DFT results

Crystal; Space group; Case; Functional; Remark; Result
Hf₀.₅Zr₀.₅O₂ in the polar orthorhombic (Pca2₁) phase with anion-site N (3.12%) and compensating vacancies on 1.56% of the O sites; -; Hf₁₆Zr₁₆O₆₁N₂ SQS supercell, one configuration, matched to the polar phase's (111) plane at 0% biaxial strain, own lowest-energy orientation; GGA-PBEsol; not checked against measurements; total energy difference with respect to the Pca2_1 ferroelectric film 0.0 meV per formula unit
zinc-blende SiGe; F-43m; Mn on Si's site, an ordered alloy, charge +1, spin 1, about Td symmetry, nucleus: Si with 4 Ge at 2.40 Å, 7.86 Å from the atom with the most spin, mean of 12 alike; DD-PBE0 on HSE06 geometries; may be spin-contaminated; spin density integrated over the atom's Voronoi cell -0.011 electrons
HfZrO4; P21; Sr on Hf's site, an ordered alloy; r2SCAN with HSE06 band edges + a polaron self-interaction correction; a charge may not be stable; "zero-phonon line (ZPL) for electron capture at q = -1 4.46 eV; d_FC (electron capture, initial charge state -1) 1.39 eV; mean phonon energy of the q → q − 1 electron-capture transition with q = -1 65 meV; lower bound on the Huang–Rhys factor S for electron capture in charge state -1 21.3; configuration-coordinate crossing-point barrier for electron capture by the -1 charge state 1.68 eV; emission FWHM at 300 K for electron capture in charge state -1 0.77 eV"
vapor-phase conversion of ZrF₄ and GeH₃ into ZrF₃ and GeH₃F by an abstraction mechanism; -; -; r2SCAN-D4//ωB97X-D3(BJ); "the same calculation in ωB97M-V missed its lab check on activation energies; the saddle lies below the separated products"; ΔH‡(298 K) relative to separated reactants on the doublet surface 78.9 kJ/mol
a Si dangling bond (backed by two O and one Si) near the interface of SiO2 on Si(111); -; 1.4 Å into the amorphous SiO2 from interface 1, total charge 0, reaction: Si-H + H2O → Si-OH + H2; r2SCAN + harmonic transition-state theory; "one path at one site in one model; only H's modes are counted; no tunnelling; not checked against measurements"; "forward kinetic isotope effect, k_H/k_D, at 125 °C 4.3; forward kinetic isotope effect, k_H/k_D, at 400 °C 2.6; hydrogen-to-deuterium isotope effect on the backward reaction rate at 125 °C 2.0; hydrogen-to-deuterium isotope effect on the backward reaction rate at 400 °C 2.0"
amorphous phase of In-Ga-Zn-O with 10:1:1 cation stoichiometry; -; "O atom (bonded to 2 In and 1 Ga; 3.57 Å from the defect) at an O vacancy with one H 2.5 Å away (charge -1; as H on metal; the missing O was bonded to 3 In and 1 Ga; the metals nearest to the vacant site are Ga at 1.6 Å, In at 2.1 Å, In at 2.2 Å, In at 2.4 Å and In at 3.6 Å)"; LAK on r2SCAN geometries; "such values missed their lab check; a learned potential made the glass; the structure isn't a minimum in HSE06; metals trap two of the electrons, and in HSE06 such forms are almost never as stable as charge +1"; ¹⁷O quadrupolar coupling constant C_Q -4.71 MHz
GaN; -; Hᵢ–Fᵢ complex, net magnetization 0 μB (q = +2), 1 μB (q = +1); HISS; "the same atoms are lower as another defect; a lower electronic state was found; it has rearranged away from the named sites; such values missed their lab check"; Franck–Condon shift d_FC in charge state +2, from the geometry of charge state +1 3.20 eV
wet-etch step in which HCl in water breaks the Sn-O bond of the SnO cluster model Sn(OH)-OSnOH; -; reactants plus 3 explicit H2O, preformed etchant complex conc. 1 M, incoming group attaches to the metal first; ωB97M-V/SMD//B3LYP-D4; "this method missed its lab check; includes the metal's uptake of water; the metal may hold too few waters; forms with a further bridge, which can be much lower, were left out"; "G_rel of the reactant complex (RC) at 25 °C, with the infinitely separated reactants set to zero -122.4 kJ/mol; relative free energy of the first TS at 25 °C (Sn–Cl formation, Sn–O rupture and H transfer, separated reactants taken as zero) -118.2 kJ/mol; free energy at 25 °C of the intermediate with the bond unbroken and a new non-aqua ligand on the metal centre, relative to the isolated reactants -127.5 kJ/mol; relative Gibbs energy of the post-reaction complex (25 °C, separated reactants as zero) -112.7 kJ/mol"
near-interface N_O plus H in an a-Al₂O₃/a-InGaZnO₄ stack; -; a-Al₂O₃ side of interface 1, d = 2.7 Å; r²SCAN; "one site in one model; the passivant doesn't stay bonded at the defect; its depth differs with its charge; this method missed its lab check"; "O-H bond distance, charge state +5 0.973 Å; harmonic O-H stretching-mode wavenumber (q = +5) 3616 cm⁻¹; anharmonic O–H stretching frequency, charge state +5 3413 cm⁻¹; harmonic ν̃(O–D) for defect charge +5 2633 cm⁻¹; anharmonic ν(O-D), q = +5 2525 cm⁻¹"
the aqueous oxidation of the Ge-Ge bond of Ge(GeH3)(OH)F-GeH3 (a cluster model of germanium) by peracetic acid; -; 3 further explicit waters, etchant at 1 mol/L, multistep oxidation; LC-ωPBE-D3(BJ)/SMD//B3LYP-D4; "this method missed its lab check; the change with temperature is unreliable; B3LYP-D4 and ωB97M-V disagree, so the saddle may be misplaced; ωB97M-V's barriers for Ge and SiGe are far above those from measured etch rates"; log10 of the reaction rate per bond in 1/s from the Eyring equation at 80 °C with 1 M etchant -7.6
a-InGaZnO₄ slab with a surface OH concentration of 6.9 per nm²; -; reaction OH* + H2S → SH* + H2O (surface group's replacement), A_cell = 1.16 nm²; r2SCAN+rVV10; "not checked against measurements; one patch of a glass that a learned potential made; other bonds change too"; "energy of reaction ΔE_r (reactants and products both separated) -0.07 eV; reaction energy from isolated reactants to adsorbed products (before desorption) -1.16 eV; desorption energy E_des of the gaseous product 1.09 eV"
amorphous phase of In-Ga-Zn-O with 2:1:2 cation stoichiometry; -; "O atom (bonded to 2 In and 1 Zn; 2.89 Å from the defect) at an O vacancy (charge 0; the missing O was bonded to 1 In, 1 Ga and 1 Zn; nearest metals Ga at 1.6 Å, In at 1.6 Å, Zn at 2.0 Å, In at 3.3 Å and Zn at 3.4 Å)"; r²SCAN; "such values missed their lab check; a learned potential made the glass"; "¹⁷O quadrupolar coupling constant C_Q 5.56 MHz; electric field gradient asymmetry parameter 0.51"
NiSi₂; Fm-3m; vacancy-assisted Pd migration, on the Si sublattice, in a pair with one Si vacancy; r²SCAN; "not checked against measurements; a lower, disordered structure isn't counted; may not be converged with the cell's size"; solute–vacancy binding energy (positive = attractive) -0.25 eV
polar orthorhombic (Pca21) Hf0.5Zr0.5O2 with Lu on 6.25% of the cation sites and compensating vacancies on 1.56% of the O sites; -; (111) film at -2% biaxial strain, one quasi-random Hf15Zr15Lu2O63 cell, lowest unconstrained path found for polarization reversal in 32 formula units; HSE06 on r2SCAN+rVV10 geometries; not checked against measurements; transition-state energy for polarization switching, relative to the initial polar state 35.7 meV per formula unit
α-cristobalite SiO2(101) with 4.9 single silanols per nm²; -; "reaction O-AlMeCl* + H → O-AlMe* + HCl (ligand's removal by a hydrogen atom; following O-H* + AlMe2Cl → O-AlMeCl* + CH4; the grafted Al is bonded to one O and one OH of the surface), 1.63 nm² cell"; HSE06-D3(BJ)//r2SCAN+rVV10; -; "calculated energy gap of the unreacted thin slab including surface states 6.39 eV; vacuum-aligned highest occupied eigenvalue of the initial slab -7.99 eV; E_LUMO of the slab vs. vacuum (before the step) -1.60 eV; calculated thin-slab band gap including surface states at the transition state 2.15 eV; calculated E_gap (thin slab, incl. surface states, after reaction, any gas product removed) 2.53 eV; slab HOMO energy vs. vacuum after reaction (any gas-phase product removed) -4.82 eV"
amorphous phase of In-Ga-Zn-O with 2:3:1 cation stoichiometry; -; "In atom (bonded to 6 O; to 5 O without the defect; 3.12 Å from the defect) at interstitial H (charge -1; as a hydroxyl; nearest metals Ga at 2.3 Å, Zn at 2.5 Å, In at 2.6 Å, Ga at 3.1 Å and In at 3.1 Å)"; LAK on r2SCAN geometries; "such values missed their lab check, which had only other elements; a learned potential made the glass; metals trap two of the electrons, and in HSE06 such forms are almost never as stable as charge +1; includes a lasting rearrangement of the glass; the sign means little, as η is near 1"; nuclear quadrupole interaction constant C_Q(¹¹⁵In) 181 MHz